Q: What does binary-encounter-Bethe (BEB) theory on G0W0 levels//ωB97X-D3(BJ) give for gaseous Ir(SiH3) (name: (silyl)iridium) (remark: not checked against measurements)?
A: The total cross section for ionization by electron impact at 10 eV is 0.431 Å², the total cross section for ionization by electron impact at 12 eV is 1.60 Å², the total cross section for ionization by electron impact at 15 eV is 3.96 Å², the total cross section for ionization by electron impact at 20 eV is 7.10 Å², the total cross section for ionization by electron impact at 30 eV is 10.7 Å² and the total cross section for ionization by electron impact at 50 eV is 12.8 Å².

Task: estimate the r2SCAN+rVV10 on rev-vdW-DF2 geometries result for an ordered monolayer of the thiol C18H38S (R-SH → RS* + ½ H2, R = octadecyl) on bare Nb(110) substrate (3.72 molecules per nm², 2 per cell) (remark: this kind of calculation missed its lab check; such changes were mostly too negative).
Answer: ΔWF upon coating -2.03 eV

Q: What does r2SCAN+rVV10 give for h-BN-like GaN with 4.17% Dy substitution on the cation sublattice, layers constrained to be planar (stress-free, one quasi-random Ga46Dy2N48 cell)?
A: The average Bader charge of Ga is 1.70 e, the average Bader charge of Dy is 1.91 e and the average Bader charge of N is -1.71 e.

Q: What does DD-r2SCAN give for a carbon-on-oxygen substitution adjacent to a silicon-on-zirconium substitution in m-zirconia (in its lowest form at each charge) (remark: not checked against measurements)?
A: The trace of the relaxation volume tensor for q = +2, E_F at the VBM is -3.2 Å3, the V_rel (q = +2, E_F = CBM) is -2.6 Å3, the dΔE_f/dε for (001) in-plane biaxial strain (positive in tension), q = +2, ε_F = 0 at the VBM is -27 meV/% and the strain derivative of the defect formation energy under uniaxial tension along [100], charge state +2, Fermi level at the VBM is -38 meV/%.